vdW-DF-C09 gives CdZn2STe2 [I-4m2] (uniaxial strain ε = +1.5% along [001]) (remark: without LO-TO splitting) a highest zone-center phonon of 272 cm-1.
DFT-PBEsol gives BaCa2Ag [P4/mmm] (remark: without LO-TO splitting) a highest zone-center phonon of 167 cm-1.
PBEsol+U predicts that BaMgOS [P63mc] (on the lattice of BaCdOS) (remark: without LO-TO splitting) has a highest zone-center phonon of 611 cm-1.
PET-OMat-S (machine-learned potential) predicts that Li3UO4 [I4/mmm] (uniaxial strain ε = +2% along [100]) (remark: without LO-TO splitting) has a highest zone-center phonon of 598 cm-1.
MACE-MPA-0 (machine-learned potential) gives In3GaP2Sb2 [C2] (remark: without LO-TO splitting) a highest zone-center phonon of 316 cm-1.
DFT-PBEsol gives PtNiCu2Al4 [Pmmm] (remark: without LO-TO splitting) a highest zone-center phonon of 386 cm-1.
MACE-MPA-0 (machine-learned potential) gives LiHg2TlTe2Se2 [C2] (remark: without LO-TO splitting) a highest zone-center phonon of 294 cm-1.
DFT-r2SCAN gives Sc5Y3N8 [R-3m] (remark: without LO-TO splitting) a highest zone-center phonon of 631 cm-1.